Ba2La4SO7 (R3m)
functional: PBEsol
average ε∞: 4.344
directionally averaged long-wavelength refractive index: 2.084
signed birefringence (nε − nω): 0.041

D03 Fe3Ga (Fm-3m)
functional: HSE12
remark: doubtful; without LO-TO splitting
ω_max(Γ): 235 cm^-1

BaSrCa2O8 (C2/m)
functional: r2SCAN
theoretical density: 4.213 g cm⁻³
avg. NN distance rNN: 1.790 angstrom
cell length a: 12.41 angstrom
unit-cell parameter b: 4.957 angstrom
unit cell dimension c: 6.222 angstrom
lattice angle β of the conventional cell: 116.9 °

bismuth oxytelluride (I4/mmm), [001] axis strained uniaxially by +2%
functional: HSE06
lowest optical phonon frequency at Γ (imaginary shown as negative): 23.41 cm^-1

Sc2SeTe (R3m)
functional: PBEsol
formation enthalpy: -1.37 eV/atom

ZrGaSi (P-6m2)
functional: LDA
average DOS within approximately ±0.2 eV of the Fermi level: 0.600 states/eV per atom
average electron speed at the Fermi level: 5.931 10⁵ m/s

WAlO4 (Cmmm)
functional: MACE-MPA-0 (machine-learned potential)
remark: doubtful: it relaxed to a cell whose proportions differ from the given one's by over 8%
lowest optical phonon frequency at Γ (imaginary shown as negative): 148.0 cm^-1

HfTiGe2C4 (P3m1), with the lattice vectors of HfTiSi2C4
functional: r2SCAN
avg. NN distance rNN: 1.977 angstrom
mean bond length between the Ge site and its 4 nearest neighbours: 1.965 angstrom